DFT results

Calculations on InGa₂As₂Sb [Imm2] with PET-MAD-S 1.6 (machine-learned potential) yield a formation energy of -0.3 eV per atom.

Calculations on CoNi2Cu [I-4m2] with r²SCAN yield a density of states within about 0.4 eV of the Fermi level of 0.924 states/eV per atom, a spin polarisation near the Fermi level of -68.34 % and a largest spin moment on one atom of 2.040 μB.

With DFT-LDA, we obtain for Mg₃Cu₂Zn₂P₄ [P3̄m1] a density of states within about 0.4 eV of the Fermi level of 0.076 states/eV per atom.

With DFT-LDA, we obtain for a two-dimensional crystal of ordered GeS₀.₅Se₀.₅ [Pmc2₁] (3-layer) (remark: doubtful) an electron affinity of 4.1 eV.

Calculations on MgPt₅P [P4/mmm] with GGA-PBEsol yield a density of states within about 0.4 eV of the Fermi level of 0.414 states/eV per atom.

Calculations on substitutional Zn on the Al site in ordered In₀.₂₅Ga₀.₅Al₀.₂₅As [Amm2] (on 1 of 4 sublattice sites) with r²SCAN yield a lattice constant a of 4.075 Å, a lattice constant b of 8.173 Å, a lattice constant c of 11.58 Å, a mean distance from the doped site to its 4 nearest neighbours of 2.468 Å and a change in volume per atom of -0.302 %.

With vdW-DF2, we obtain for NbNi3Se4 [P-43m] (remark: doubtful: the moment doesn't fit the electron count, so bands are partly filled on this k-mesh) a calculated gap between filled and empty levels of 0.000 eV.

Calculations on BaAg₂Bi₂ [Cmme] with mBEEF yield a density of states within about 0.4 eV of the Fermi level of 0.296 states/eV per atom.

With GGA-PBEsol, we obtain for the (010) surface of Bi₂InO₄F [C2/m] (5.1 Å thick) an electron affinity of 4.2 eV.

Calculations on the (010) surface of ScBiS₂ [C2/c] (9.1 Å thick) with r²SCAN+SOC (remark: doubtful: it includes the strain energy of another functional's geometry) yield a surface energy of 0.6 J/m².

Calculations on a neutral vacant Ni site (next to 8 Al) in IrPt₂Ni₃Al₆ [P4mm] (48-atom simulation cell) with r²SCAN yield a density of states within about 0.4 eV of the Fermi level of 0.353 states/eV per atom.

Calculations on substitutional Mg on the Sn site in BaAg₂GaSn [P4/nmm] (25% Mg substitution) with r²SCAN (remark: doubtful) yield a density of states within about 0.4 eV of the Fermi level of 0.453 states/eV per atom.

Calculations on the (100) surface of Ag₂TeI₄ [I4/m] (16.0 Å thick) with N12-SX yield a calculated band gap of 2.0 eV.

With PBEsol+DMFT, we obtain for substitutional Mo on the Al site in B20 PtAl [P2₁3] (on 1 of 16 sublattice sites) a largest lasting moment of a d shell in the paramagnet of 0.749 μB and a largest instantaneous moment of a d shell of 1.938 μB.

With r²SCAN, we obtain for substitutional B on the S site (next to 1 Ca and 3 Mo) in CaMo₆S₈ [R3̄] (on 1 of 16 sublattice sites) a lattice constant a of 9.307 Å, a lattice constant c of 11.23 Å, a mean distance from the doped site to its 4 nearest neighbours of 2.303 Å and a change in volume per atom of 0.078 %.

Calculations on substitutional Te on the I site in NaH₄O₂I [P1̄] (on 1 of 6 sublattice sites) with HSE yield a substitution energy of 2.4 eV.

Calculations on InGaAsSb [P3m1] with r²SCAN (remark: doubtful: it includes the strain energy of another functional's geometry) yield a formation energy of -0.3 eV per atom.

Calculations on the (100) surface of Ta₄Ru [I4/m] (10.8 Å thick) with HSE (remark: doubtful: it includes the strain energy of another functional's geometry) yield a surface energy of 3.0 J/m².

With LAK, we obtain for Y3AlInN5 [Imm2] (remark: doubtful: it includes the strain energy of another functional's geometry) a formation energy of -1.2 eV per atom.

Calculations on a neutral vacant Ga site (site 1 of 3) in ordered In₀.₃₇₅Ga₀.₃₇₅Al₀.₂₅Sb [Cm] (48-atom simulation cell) with HSE yield a calculated gap between filled and empty levels of 0.000 eV.

With r²SCAN, we obtain for substitutional Al on the Si site in BaScSi [P4/nmm] (on 1 of 8 sublattice sites) a substitution energy of 1.1 eV.

Calculations on a neutral vacant Zr site (5-fold site) in Zr₂TiC₂ [C2/m] (30-atom supercell, elemental reference states) with HSE (remark: doubtful: it includes the strain energy of another functional's geometry) yield a formation energy of 7.6 eV.

Calculations on NbCoGe [F-43m] with HISS yield a calculated smallest direct gap of 2.177 eV.

Calculations on the (112̄0) surface of TiPd₄Al₃ [R3̄m] (8.7 Å thick) with HSE (remark: doubtful: it includes the strain energy of another functional's geometry) yield a surface energy of 1.4 J/m².

With r²SCAN, we obtain for the (112̄0) surface of Pb₃Sn₂STe₄ [R3m] (8.9 Å thick) an electron affinity of 3.6 eV.

With WC, we obtain for the (110) surface of Mg₂Sc₃Cu [P4/mmm] (9.2 Å thick) (remark: doubtful: it includes the strain energy of another functional's geometry) a surface energy of 1.2 J/m².

Calculations on ordered NaBr₀.₂₅Cl₀.₇₅ [Pm3̄m] with rev-vdW-DF2 yield an energy of mixing from NaCl and NaBr in the Fm-3m structure of 9.955 meV/atom.

Calculations on substitutional In on the Ga site in Sc₃GaO₆ [Cmc2₁] (on 1 of 4 sublattice sites) with r²SCAN+D3(BJ)-ATM yield a calculated widest gap near the Fermi level of 4.137 eV and a calculated gap between filled and empty levels of 4.137 eV.

Calculations on substitutional Mn on the Cu site (site 2 of 2) in Y₂Cu₂Te [P6̄m2] (25% Mn substitution) with TASK yield a density of states within about 0.4 eV of the Fermi level of 0.489 states/eV per atom, a spin polarisation near the Fermi level of -11.85 % and a largest spin moment on one atom of 3.983 μB.

With r²SCAN, we obtain for Li4Ba4BiSb3 [I4mm] a volume of 32 Å³ per atom.

With HISS+SOC, we obtain for Sn substituting for Si (site 4 of 9) in Ge5Si9C2 [Pm] (1 in 18) a calculated gap between filled and empty levels of 0.118 eV.

Calculations on Ra₂Sn [Fm3̄m] with HSE yield a calculated widest gap near the Fermi level of 0.285 eV and a calculated gap between filled and empty levels of 0.285 eV.